r2SCAN meta-GGA predicts that NaAlVO4 in #82 has a largest spin moment on one atom of 0.779 μB.
HLE17 gives YCrF6 in R-3 (-4.5% biaxial strain in the (0001) plane, other dimensions held) a largest spin moment on one atom of 2.937 μB.
optB88-vdW predicts that NaLi2MoF6 in #148 (-1.5% strain applied along the [0001] axis) has a largest spin moment on one atom of 2.537 μB.
HSE06 hybrid DFT gives GdGa3O6 in R3 a largest spin moment on one atom of 6.911 μB.
HSE06 hybrid DFT gives NiZrO3 in #148 (under biaxial strain of +1.5% in the (10-10) plane) a largest spin moment on one atom of 1.760 μB, an energy relative to the unstrained cell of 3.963 meV/atom and a mean in-plane stress, positive in tension of 3.692 GPa.
mBEEF gives Na2AuCoO4 in #6 a largest spin moment on one atom of 1.619 μB.
PBEsol+SOC predicts that MoWOF8 in #8 has a largest spin moment on one atom of 1.311 μB and a largest orbital moment on one atom, in size of 0.118 μB.
rVV10 gives copper(II) metasilicate in #51 (+3% strain applied along the [010] axis) (remark: not the ground state) a largest spin moment on one atom of 0.665 μB, an energy relative to the unstrained cell of 10.23 meV/atom and a uniaxial stress, positive in tension of 9.245 GPa.
BLYP gives CaInVF6 in #149 a largest spin moment on one atom of 1.830 μB.
HISS predicts that RbErTe2 in R-3m (on the lattice of KErTe2) has a largest spin moment on one atom of 3.010 μB.
EV93 gives Rb2VF4 in #139 (under biaxial strain of -0.5% in the (001) plane) a largest spin moment on one atom of 2.691 μB.
HISS gives iron orthotantalate in #22 a largest spin moment on one atom of 4.201 μB. In the lab, FeTaO4 (P42/mnm) shows an ordered moment of 2.96 μB (for Fe, 77 K).
sX-LDA gives NaMoCl6 in #148 (uniaxial ε_[0001] = +3%, ε⊥ = 0) a largest spin moment on one atom of 1.015 μB.
HSE12s predicts that Mn3BiI3 in #6 (at the lattice parameters of Zn3BiI3) has a largest spin moment on one atom of 4.752 μB.
HSE12s predicts that CaCo2O6 in #162 (+1.5% strain applied along the [11-20] axis) has a largest spin moment on one atom of 1.055 μB and a uniaxial stress, positive in tension of 2.348 GPa.
Hartree-Fock predicts that alpha-oxygen has a largest spin moment on one atom of 0.735 μB.
DFT (PBEsol) predicts that Fr2MoAgCl6 in #225 has a largest spin moment on one atom of 2.147 μB, a Poisson's ratio (Hill average) of 0.343, a longitudinal speed of sound in a polycrystal of 3.058 km/s, a transverse speed of sound in a polycrystal of 1.496 km/s and an elastic Debye temperature of 166.4 K.
r²SCAN+D3(BJ)-ATM gives caesium hexafluoroosmate(V) in #148 (uniaxial ε_[1-100] = +3%, ε⊥ = 0) a largest spin moment on one atom of 1.675 μB, an energy relative to the unstrained cell of 1.442 meV/atom and a uniaxial stress, positive in tension of 0.819 GPa.
HISS gives NiCd2Zn3O6 in #146 a largest spin moment on one atom of 1.714 μB.
BLYP predicts that NiPtBr6 in R-3 (remark: not the ground state) has a largest spin moment on one atom of 1.186 μB.
N12-SX gives MnFeO2 in #123 a largest spin moment on one atom of 3.521 μB.
HSE06 hybrid DFT predicts that Ba2OsBiO6 in #148 (uniaxial ε_[1-100] = +1.5%, ε⊥ = 0) (remark: not the ground state) has a largest spin moment on one atom of 1.702 μB, an energy relative to the unstrained cell of 2.080 meV/atom and a uniaxial stress, positive in tension of 2.988 GPa.
r²SCAN+rVV10 gives Ba2NiN2 in #69 a largest spin moment on one atom of 1.084 μB.
WC gives Sr3VO4 in #13 a largest spin moment on one atom of 2.153 μB.